Within DFT-HSE06, the (11-20) face of Co2Ni7 (P-31m, No. 162) (4.2-Å-thick slab) (remark: doubtful: the run may have ended in a false, metastable or unconverged electronic or spin state) is found to have a work function Φ of 4.26 eV.
Within optB88-vdW, hcp Cu is found to have a density of states within about 0.4 eV of the Fermi energy of 0.335 states/eV per atom.
Within r2SCAN+SOC, the (110) face of Ba4Mg5La (P4/mmm, No. 123) (11.8-Å-thick slab) is found to have a work function Φ of 2.53 eV.
Within SCAN+rVV10, the (110) face of CaIr2Sn2 (P4/nmm, No. 129) (6.5-Å-thick slab) (remark: doubtful: it includes the strain energy of another functional's geometry) is found to have a γ_surf of 1.34 J/m^2.